Calculated properties

L10 AuCu [P4/mmm], Au-site In ($\mathrm{In_{Au}}$), substituted fraction x = 1/16 by PBEsol -> density of states within about 0.4 eV of the Fermi level 0.303 states/eV per atom
GeAs$_{2}$Te$_{4}$ [R$\bar{3}$m], atomically thin sheet, 1-layer by TASK -> hole mass (harmonic mean over directions) 0.141 m_e
Ni$_{7}$Ge$_{2}$Si(100) slab [I4/mmm], 7.2 Å thick film by HSE06 -> work function 4.6 eV
GeSi$_{3}$(110) slab [I$\bar{4}$2d], 11.6 Å thick hydrogen-passivated film by HSE06 -> electron affinity 3.4 eV
Li2HgBr4 [P-42m], Sb substituting for Hg, 1 in 4 by DD-r2SCANH -> calculated widest gap near the Fermi level 2.781 eV, calculated gap between filled and empty levels 0.000 eV, net spin moment of the cell 1 μB, largest spin moment on one atom 0.480 μB
LiYS$_{2}$(101) slab [I4$_{1}$/amd], 9.7 Å thick film by r2SCAN+rVV10 -> calculated smallest direct gap 2.880 eV
A15 Cr by r2SCAN -> density of states within about 0.4 eV of the Fermi level 0.693 states/eV per atom
Al$_{3}$Ga$_{2}$NP$_{4}$ [P1] by GFN1-xTB (tight binding) -> volume 20 Å³ per atom
CoPd$_{3}$(11$\bar{2}$0) slab [R$\bar{3}$m], 6.7 Å thick film by r2SCAN -> calculated band gap 0.0 eV
In$_{6}$Al$_{2}$P$_{5}$As$_{3}$ [P1], P-site Sn ($\mathrm{Sn_{P}}$) (site 3 of 5), substituted fraction x = 1/10 by r2SCAN+D3(BJ)-ATM (remark: doubtful) -> net spin moment of the cell 0.297 μB, largest spin moment on one atom 0.048 μB
Cd$_{5}$ZnS$_{6}$ [Pm], neutral missing Cd atom ($\mathrm{v_{Cd}}$) (site 4 of 5), 24-atom host supercell by r2SCAN (remark: doubtful: the moment doesn't fit the electron count, so bands are partly filled on this k-mesh) -> net spin moment of the cell 1.623 μB, largest spin moment on one atom 0.299 μB
In5P2AsSb2 [Imm2], (100) surface, 8.7 Å film by LDA -> calculated band gap 0.9 eV
double perovskite Ba$_{2}$FeWO$_{6}$ [Fm$\bar{3}$m], Fe-site Au ($\mathrm{Au_{Fe}}$), substituted fraction x = 1/4 by r2SCAN -> lattice constant a 8.196 Å, mean distance from the doped site to its 6 nearest neighbours 2.249 Å, change in volume per atom 3.873 %
ZrSeTe [P6$_{3}$mc], atomically thin sheet, 2 layers thick by rVV10 -> calculated band gap 0.0 eV
NaScIn$_{2}$Cl$_{6}$ [R3] by r2SCAN -> calculated widest gap near the Fermi level 3.302 eV, calculated gap between filled and empty levels 3.302 eV
Sn4Se4S [Cm] by PBEsol -> density of states within about 0.4 eV of the Fermi level 0.435 states/eV per atom, energy of mixing from Sn4S5 and Sn4Se5 in the I4/m structure 3.503 meV/atom
LaCoAl [P2$_{1}$/c] by HSE12 -> density of states within about 0.4 eV of the Fermi level 0.388 states/eV per atom
SrMg$_{2}$YAu$_{4}$ [R$\bar{3}$m], neutral missing Mg atom ($\mathrm{v_{Mg}}$), 32-atom cell, μ$_{i}$ = μ$_{i}$(pure element) by PET-OMAD-S (machine-learned potential) -> formation energy 1.4 eV
FeCoNi, (001) slab, ~11 Å thick, indexed on the ordered crystal's axes, outermost Fe replaced by Mn by PBEsol (remark: doubtful) -> spin polarisation near the Fermi level -65.18 %
ScGaAl [P$\bar{6}$m2], Ga-site Zn ($\mathrm{Zn_{Ga}}$), substituted fraction x = 1/12 by r2SCAN+SOC -> density of states within about 0.4 eV of the Fermi level 0.346 states/eV per atom
VCo$_{2}$NiSi$_{5}$ [P3m1], Si-site Ge ($\mathrm{Ge_{Si}}$) (site 1 of 5), substituted fraction x = 1/20 by HSE06 -> substitution energy 0.6 eV
InBiS [C2/m], atomically thin sheet, 2 layers thick by optB88-vdW -> electron affinity 4.0 eV
CsI$_{2}$Br(010) slab [Pnma], 13.1 Å thick film by r2SCAN+D4 -> ionization potential 6.0 eV
Co$_{4}$PtNi$_{4}$(110) slab [I4/mmm], 10.6 Å thick film by r2SCAN (remark: doubtful: the run may have ended in a false, metastable or unconverged electronic or spin state) -> work function 4.8 eV